Calculated properties

| crystal | space group | case | method | result |
|---|---|---|---|---|
| Mo4C3 | R3m | (11-20) surface, 7.5 Å film | r2SCAN meta-GGA | DOS within ~0.2 eV of EF 0.526 states/eV per atom |
| V2W | - | thin film exposing the (10-10) face, slab thickness ca. 11 Å, Miller indices {211} referred to the underlying cubic lattice | MS-PBEl | DOS within ~0.2 eV of EF 1.226 states/eV per atom |
| AuSnBi2 | Pmmn | - | optB88-vdW | DOS within ~0.2 eV of EF 0.466 states/eV per atom |
| ScZr2Fe | Pnma | (110) slab, 7.7 Å thick | DFT (PBEsol) | DOS within ~0.2 eV of EF 1.142 states/eV per atom |
| CoPtNi2 | I4/mmm | - | optB88-vdW | DOS within ~0.2 eV of EF 1.307 states/eV per atom; mean Fermi velocity ⟨vF⟩ 2.698 10⁵ m/s; near-EF spin polarization -67.63 %; largest local spin magnetic moment μ_spin 1.715 μ_B |
| HfIrCoIn | F-43m | (110) surface, 6.7 Å film | HSEsol | DOS within ~0.2 eV of EF 0.347 states/eV per atom; near-EF spin polarization -6.99 %; largest local spin magnetic moment μ_spin 1.700 μ_B |
| Y2Pt2Sn | P4/mbm | (100) slab, 7.6 Å thick | HISS+SOC | DOS within ~0.2 eV of EF 0.491 states/eV per atom |
| AgCu4Al2 | - | thin film exposing the (100) face, slab thickness of about 8 Å, indexed in the ordered cell, Ag atoms nearest the surface replaced with Rh | optB88-vdW | DOS within ~0.2 eV of EF 0.360 states/eV per atom |